DFT results

zinc-blende BP (space group F-43m), P-site Cl (ClP) / r2SCAN with HSE06 band edges / double donor level (+1/+2) above E<sub>v</sub> 0.69 eV / double donor level (+1/+2) below E<sub>c</sub> 1.27 eV / donor level (0/+1) above E<sub>v</sub> 1.47 eV / donor ionization energy (0/+1) 0.50 eV
α-GeSe, Ni interstitial defect (Ni<sub>i</sub>) / r2SCAN+rVV10 with HSE06 band edges (remark: a lower state may be missing; less sure for a partly filled d or f shell; a charge may not be stable) / double donor level (+1/+2) above E<sub>v</sub> 0.15 eV / double donor level (+1/+2) below E<sub>c</sub> 1.20 eV
monoclinic ZrO<sub>2</sub> (space group P2<sub>1</sub>/c), Cl-O pair (Cl<sub>O</sub>–O<sub>i</sub>), in its lowest form at each charge / DD-r2SCAN (remark: not checked against measurements) / transition level (-1/+1) above E<sub>v</sub> 2.45 eV / d(E<sub>T</sub> − E<sub>V</sub>)/dp, +1/-1 level 15 meV/GPa / ∂(E<sub>CBM</sub> − ε(+1/-1))/∂P -13 meV/GPa
bismuth vacancy in free-standing single-layer BiOCl / HSE06 hybrid DFT (remark: the same atoms are lower as another defect; such values missed their lab check) / acceptor ionization energy (-1/0) 0.90 eV / acceptor level (-1/0) below E<sub>c</sub> 2.87 eV / (0/-1) transition level referenced to vacuum -7.28 eV
alpha-quartz SiO<sub>2</sub>, Si-site B (BSi), net spin 2 μB at charge +1 and 1 μB at charge 0, in a metastable form at charge +1 / HSE06 hybrid DFT (remark: the same atoms are lower as another defect) / donor level (0/+1) above E<sub>v</sub> 0.09 eV / donor ionization energy (0/+1) 7.74 eV
diamond cubic Si (space group Fd-3m), S-Ni pair (S<sub>Si</sub>–Ni<sub>i</sub>), net spin 0 μB at charge +2 and 1 μB at charge +1 / HISS (remark: this method missed its lab check) / double donor level (+1/+2) above E<sub>v</sub> 0.65 eV / double donor level (+1/+2) below E<sub>c</sub> 0.77 eV
diamond (C), substitutional Fe (FeC) / HSE06 hybrid DFT (remark: less sure for a partly filled d or f shell; the host's gap may be too narrow; this method missed its lab check) / donor level (0/+1) above E<sub>v</sub> 0.40 eV / donor ionization energy (0/+1) 4.89 eV / acceptor ionization energy (-1/0) 3.99 eV / acceptor level (-1/0) below E<sub>c</sub> 1.31 eV
in-plane Cl_S + V_S pair in a suspended 2H-WS<sub>2</sub> monolayer / r2SCAN+rVV10 + spin-orbit coupling (remark: such values missed their lab check) / donor level (0/+1) above E<sub>v</sub> 0.55 eV / donor ionization energy (0/+1) 1.16 eV / (+1/0) transition level referenced to vacuum -5.17 eV / acceptor ionization energy (-1/0) 1.59 eV / acceptor level (-1/0) below E<sub>c</sub> 0.12 eV / (0/-1) transition level referenced to vacuum -4.13 eV
2H-MoTe2 (space group P63/mmc), Re on Mo's site / r2SCAN+rVV10 with HSE06 band edges (remark: spin-orbit coupling matters here, and is left out; less sure for a partly filled d or f shell) / donor level (0/+1) above E<sub>v</sub> 0.92 eV / donor ionization energy (0/+1) 0.27 eV
monoclinic HfO<sub>2</sub>, B interstitial defect (B<sub>i</sub>), net spin 0 μB at charge +1 and 1 μB at charge 0 / HSE06 hybrid DFT (remark: one charge is never the lowest (negative U)) / donor level (0/+1) above E<sub>v</sub> 5.02 eV / donor ionization energy (0/+1) 0.70 eV
W_S in free-standing monolayer Janus 2H-WSSe / HSE06 hybrid DFT (remark: such values missed their lab check) / double donor level (+1/+2) above E<sub>v</sub> -0.50 eV / double donor level (+1/+2) below E<sub>c</sub> 2.74 eV / (+2/+1) transition level referenced to vacuum -6.32 eV / donor level (0/+1) above E<sub>v</sub> 0.76 eV / donor ionization energy (0/+1) 1.48 eV / (+1/0) transition level referenced to vacuum -5.05 eV
CuAu-I Ga<sub>0.5</sub>Al<sub>0.5</sub>As, Ga-site Zr (ZrGa), an ordered alloy / HSE06 hybrid DFT (remark: less sure for a partly filled d or f shell; this method missed its lab check) / donor level (0/+1) above E<sub>v</sub> 1.21 eV / donor ionization energy (0/+1) 0.64 eV
HfZrO4 (space group Cmmm), In on Zr's site / r2SCAN with HSE06 band edges + a polaron self-interaction correction (remark: the host's gap may be too narrow; this method missed its lab check) / acceptor ionization energy (-1/0) 0.63 eV / acceptor level (-1/0) below E<sub>c</sub> 4.67 eV
beta-Si<sub>3</sub>N<sub>4</sub>, Si-site Re (ReSi), net spin 1 μB at charge -4 and 2 μB at charge -5, in a metastable form at charge -4 / HISS (remark: one charge is never the lowest (negative U); a lower electronic state was found; an unsure charge correction; this method missed its lab check) / transition level (-5/-4) above E<sub>v</sub> 4.94 eV / transition level (-5/-4) below E<sub>c</sub> 1.68 eV
zinc-blende Si<sub>0.5</sub>Ge<sub>0.5</sub> (space group F-43m), B interstitial defect (B<sub>i</sub>), an ordered alloy, net spin 1 μB at charge 0 and 0 μB at charge -1, in a metastable form at charge -1 / DD-r2SCAN (remark: one charge is never the lowest (negative U)) / acceptor ionization energy (-1/0) 0.94 eV / acceptor level (-1/0) below E<sub>c</sub> 0.16 eV
tetragonal BaTiO3 (space group P4mm), Fe on Ti's site / DD-RSH-CAM (remark: the perfect host is probably unstable at 0 K; less sure for a partly filled d or f shell; a charge may not be stable; this method missed its lab check) / double donor level (+1/+2) above E<sub>v</sub> 0.67 eV / double donor level (+1/+2) below E<sub>c</sub> 3.67 eV / donor level (0/+1) above E<sub>v</sub> 0.83 eV / donor ionization energy (0/+1) 3.52 eV / acceptor ionization energy (-1/0) 1.00 eV / acceptor level (-1/0) below E<sub>c</sub> 3.34 eV
a-InGaZnO<sub>4</sub> with interstitial O, at a site where it rests at charge 0 as a peroxide ion, with O bonded to Ga at 1.88 Å, Zn at 2.07 Å, and O bonded to Zn at 2.00 Å, Zn at 2.22 Å / HSE06 hybrid DFT (remark: a learned potential made the glass; not checked against measurements, and a related check on crystals missed; one site in one model; includes a lasting rearrangement of the glass) / transition level (-2/0) above E<sub>v</sub> 1.52 eV
cubic Y<sub>2</sub>O<sub>3</sub> (space group Ia-3), O-site Si (SiO) / r2SCAN with HSE06 band edges (remark: an unsure finite-size correction; the host's gap may be too narrow; the carriers probably lie mostly on the host's atoms) / transition level (+3/+4) above E<sub>v</sub> 3.25 eV / transition level (+3/+4) below E<sub>c</sub> 2.40 eV
gamma-InSe, Se-site Br (BrSe), on the 3a site with 3 In neighbours at a mean 2.65 Å / HSE06 + a hydrogenic model with r2SCAN's band mass (remark: this method missed its lab check) / donor level (0/+1) above E<sub>v</sub> 1.14 eV / donor ionization energy (0/+1) 0.02 eV
an adatom of H on free-standing monolayer SnSe (puckered) / HSE06 hybrid DFT (remark: such values missed their lab check) / transition level (-1/+1) above E<sub>v</sub> 0.85 eV / transition level (-1/+1) below E<sub>c</sub> 0.75 eV / (+1/-1) transition level referenced to vacuum -3.93 eV
an extra Cd atom in amorphous SiO2, mean over cells' lowest sites / HSE06 on r2SCAN geometries (remark: not checked against measurements; a learned potential made the glass) / double donor level (+1/+2) above E<sub>v</sub> 2.73 eV / donor level (0/+1) above E<sub>v</sub> 3.17 eV
vanadium on Mo's site beside O on S's site in free-standing monolayer 2H-MoS2 / r2SCAN+rVV10 (remark: such values missed their lab check) / donor level (0/+1) above E<sub>v</sub> -0.23 eV / donor ionization energy (0/+1) 2.00 eV / (+1/0) transition level referenced to vacuum -6.39 eV / acceptor ionization energy (-1/0) 0.71 eV / acceptor level (-1/0) below E<sub>c</sub> 1.06 eV / (0/-1) transition level referenced to vacuum -5.46 eV
alpha-Ga<sub>2</sub>O<sub>3</sub>, Co interstitial defect (Co<sub>i</sub>) / DD-RSH-CAM (remark: a lower state may be missing; less sure for a partly filled d or f shell; the host's gap may be too wide; this method missed its lab check) / triple donor level (+2/+3) above E<sub>v</sub> 2.07 eV / triple donor level (+2/+3) below E<sub>c</sub> 3.83 eV / double donor level (+1/+2) above E<sub>v</sub> 5.51 eV / double donor level (+1/+2) below E<sub>c</sub> 0.39 eV
additional ruthenium atom in the amorphous GeSe<sub>2</sub> matrix, mean over cells' lowest sites / r2SCAN meta-GGA (remark: not checked against measurements; a learned potential made the glass; the guest binds to a flaw of the glass in some cells; an electronic state is unsure) / donor level (0/+1) above E<sub>v</sub> 0.25 eV / acceptor ionization energy (-1/0) 0.96 eV
α-As<sub>2</sub>Te<sub>3</sub> (space group C2/m), Te-site I (ITe), on the 4i site with 3 As neighbours at a mean 2.82 Å / HSE06 hybrid DFT (remark: a lower state may be missing; spin-orbit coupling matters here, and is left out; this method missed its lab check) / transition level (-1/+1) above E<sub>v</sub> 0.43 eV / transition level (-1/+1) below E<sub>c</sub> 0.33 eV
zinc-blende InP, In-site Hf (HfIn) / DD-RSH-CAM + a hydrogenic model with r2SCAN's band mass (remark: spin-orbit coupling matters here, and is left out; less sure for a partly filled d or f shell; this method missed its lab check) / donor level (0/+1) above E<sub>v</sub> 1.45 eV / donor ionization energy (0/+1) 0.00 eV
ordered In<sub>0.125</sub>Al<sub>0.875</sub>N (space group Cm), In-site Zn (ZnIn), an ordered alloy / DD-RSH-CAM (remark: a charge may not be stable; a lower state may be missing; this method missed its lab check) / donor level (0/+1) above E<sub>v</sub> 0.60 eV / donor ionization energy (0/+1) 4.62 eV / acceptor ionization energy (-1/0) 1.41 eV / acceptor level (-1/0) below E<sub>c</sub> 3.81 eV
4H-SiC, Pd interstitial defect (Pd<sub>i</sub>) / HSE06 hybrid DFT (remark: a lower state may be missing; less sure for a partly filled d or f shell; a charge may not be stable; the host's gap may be too narrow; this method missed its lab check) / double donor level (+1/+2) above E<sub>v</sub> 0.19 eV / double donor level (+1/+2) below E<sub>c</sub> 2.95 eV
sapphire (Al<sub>2</sub>O<sub>3</sub>), O vacancy (VO), net spin 0 μB at charge 0 and 1 μB at charge -1 / r2SCAN meta-GGA (remark: one charge is never the lowest (negative U); this method missed its lab check) / acceptor ionization energy (-1/0) 7.08 eV / acceptor level (-1/0) below E<sub>c</sub> 0.08 eV
bixbyite In<sub>2</sub>O<sub>3</sub>, In-site Mo (MoIn), on the In site with 6 O neighbours at a mean 2.19 Å, net spin 1 μB at charge +2 and 2 μB at charge +1, in a metastable form at charge +2 / DD-r2SCAN / double donor level (+1/+2) above E<sub>v</sub> 2.45 eV / double donor level (+1/+2) below E<sub>c</sub> 1.07 eV
an adatom of Sb on free-standing monolayer 1T-SnSe2 / r2SCAN+rVV10 (remark: such values missed their lab check) / double donor level (+1/+2) above E<sub>v</sub> -0.14 eV / double donor level (+1/+2) below E<sub>c</sub> 1.25 eV / (+2/+1) transition level referenced to vacuum -6.48 eV
wurtzite AlN, Al-site Ru (RuAl), net spin 1 μB at charge +2 and 0 μB at charge +1 / r2SCAN meta-GGA (remark: this method missed its lab check) / double donor level (+1/+2) above E<sub>v</sub> 0.51 eV / double donor level (+1/+2) below E<sub>c</sub> 4.39 eV